Simulation summary

PBE gives the potassium sodium zinc fluoride KNaZn2F6 (Fm-3m) (remark: doubtful: the cell and its end members may not have kept one structure) an energy of mixing from KZnF3 and NaZnF3 in the Pm-3m structure of 2.152 meV/atom.